Calculated properties

| compound | space group | system | method | remark | result | experiment |
|---|---|---|---|---|---|---|
| orthorhombic TiTaSi$_{4}$ | F222 | (110) facet, 8.3 Å thick film | DFT (PBE) | - | work function 4.28 eV | - |
| monoclinic GaAl$_{2}$Sb$_{3}$ | Cm | (010) facet, 6.5 Å thick film | DFT (PBEsol) | - | surface energy 0.62 J/m2 | - |
| E-phase TiNiSi | - | (010) facet, 7.3 Å thick film | DFT (PBE) | - | work function 4.15 eV | - |
| V2TaAsS6 | Cm | sheet, 1 layer | PBE+D3(BJ) | doubtful | electron affinity 3.62 eV | - |
| orthorhombic ordered Zr$_{0.5}$Ti$_{0.5}$Si$_{2}$ | F222 | (110) facet, 8.5 Å thick film | r2SCAN meta-GGA | - | density of states within about 0.2 eV of the Fermi level 0.553 states/eV per atom | - |
| cinnabar CdTe | P3121 | (10-10) surface, 9.1 Å film | DFT (PBEsol) | - | mean distance to the nearest neighbour 2.761 Å; distance between the film's outermost nuclei 8.549 Å; shortest distance between two atoms 2.705 Å | - |
| tetragonal ordered Ge$_{0.5}$Si$_{0.5}$O$_{2}$ | I$\bar{4}$ | neutral missing Si atom, 30-atom host supercell, chemical potentials taken from the elemental phases | MACE-MPA-0 (machine-learned potential) | - | formation energy 12.49 eV | - |
| Sc2InAl2N5 | C2/m | - | DFT (PBEsol) | - | formation energy -1.24 eV/atom | - |
| orthorhombic RbThCuS$_{3}$ | Cmcm | neutral interstitial H, 36-atom host supercell | r2SCAN+D3(BJ) | - | net spin moment of the cell 1 μB; largest spin moment on one atom 0.402 μB | - |
| lead chloride | - | nanosheet | RPBE | - | electron affinity 3.97 eV | - |
| rhombohedral RhPt | R$\bar{3}$m | (10$\bar{1}$0) facet, 5.5 Å thick film | r2SCAN meta-GGA | - | density of states within about 0.2 eV of the Fermi level 1.681 states/eV per atom | - |
| rhombohedral ordered Si$_{0.5}$Ge$_{0.5}$ | R$\bar{3}$m | (0001) facet, hydrogen-terminated film, 19.2 Å thick | HSE06@PBE | - | ionization energy 4.82 eV | - |
| Fe3Ni2 | I4/mmm | (110) surface, 7.1 Å film | PET-OMat-S (machine-learned potential) | - | surface energy 2.49 J/m2 | - |
| monoclinic NaScZn$_{4}$N$_{4}$ | P2/m | (100) facet, 5.8 Å thick film | DFT (PBEsol) | - | surface energy 0.78 J/m2 | - |
| tetragonal ordered Zr$_{0.5}$Ti$_{0.5}$O$_{2}$ | I$\bar{4}$m2 | (100) facet, 7.8 Å thick film | DFT (PBE) | - | surface energy 0.57 J/m2 | - |
| monoclinic Li$_{2}$Mn$_{3}$NbO$_{8}$ | C2/m | neutral missing O atom (next to 1 Li and 3 Mn), 28-atom host supercell | DFT (PBE) | doubtful: the moment doesn't fit the electron count, so bands are partly filled on this k-mesh | net spin moment of the cell 6.806 μB; largest spin moment on one atom 4.066 μB | - |
| MgCd2Zn2Te5 | Imm2 | - | DFT (PBEsol) | - | lattice constant a 4.448 Å; lattice constant b 4.454 Å; lattice constant c 31.76 Å; density 5.373 g/cm³; mean distance to the nearest neighbour 2.705 Å; shortest distance between two atoms 2.653 Å | - |
| hexagonal germanium dioxide | P6$_{4}$22 | - | DFT (PBEsol) | - | computed band gap 3.21 eV | GeO2 (rutile, P42/mnm): band gap 4.68 eV |
| trigonal InB$_{5}$N$_{6}$ | P31m | - | DFT (PBEsol) | - | volume 7.1 Å³/atom | - |
| θ-TaN | P-6m2 | (11-20) surface, 7.3 Å film | DFT (PBEsol) | - | density of states within about 0.2 eV of the Fermi level 0.539 states/eV per atom | - |
| tetragonal BaCaNb$_{2}$O$_{6}$ | P4/mmm | - | MACE-MPA-0 (machine-learned potential) | - | volume 13.7 Å³/atom | - |
| monoclinic Nb$_{4}$C$_{3}$N$_{2}$ | C2/m | - | PET-OMAD-S (machine-learned potential) | - | formation energy -0.54 eV/atom | - |
| rhombohedral KCu$_{4}$As$_{2}$ | R$\bar{3}$m | Si incorporated on the As sublattice, substitution level 1/8 | DFT (PBE) | - | substitution energy 0.66 eV | - |
| orthorhombic Ga$_{3}$Al$_{3}$P$_{4}$Sb$_{2}$ | Pmm2 | - | PBE+D3(BJ) | doubtful: it includes the strain energy of another functional's geometry | formation energy -0.32 eV/atom | - |